Computed values

At the HSE06 level, Na2ScPuO6 (space group R-3) shows a calculated smallest direct band-gap energy Eg,dir of 3.16 eV. According to r²SCAN, CeNi4Si (space group Cmmm) has a bulk modulus K of 169 GPa. At the r²SCAN+rVV10 level, CdBrCl2 (space group P-1) shows a cell volume per atom of 29 Å³/atom. According to r²SCAN, WFeSi (space group F-43m) has a CBM effective mass of 0.17 m0. According to r²SCAN, BaNi2In (space group R-3m) has a NN Ni–In separation of 2.57 Å and a NN Ba–Ni separation of 2.99 Å. At the r²SCAN+U level, Mn2P3O10 (space group P-1) shows a volume dependence of the magnetic moment, ∂ln m/∂ln V of 0.03 and a bulk modulus (K) of 35.6 GPa. According to r²SCAN, Sr2PtO3 (space group Immm) has a bulk modulus K of 114 GPa. According to r²SCAN, MgVRu2 (space group P4/mmm) has a stiffness coefficient c11 of 352 GPa, a stiffness coefficient c12 of 129 GPa, a stiffness coefficient c13 of 114 GPa, a stiffness coefficient c33 of 234 GPa, a stiffness coefficient c44 of 78.5 GPa and a stiffness coefficient c66 of 98.0 GPa.